Simulation summary

At the r2SCAN+rVV10 level, a free-standing ZrO2 slab (parent phase: monoclinic P21/c, orientation: (001), cation layers: 6) (bare 2×1 supercell of 54 Å² with 1 Hf substituting for Zr, dopants at mid-film) (remark: not checked against measurements) shows an average ECN of Hf of 6.8, an average Hf–ligand distance in the first coordination shell of 2.137 Å, a mean QTAIM charge of Hf of 2.66 e and an average change in bond vectors far from the dopants of 0.00 Å.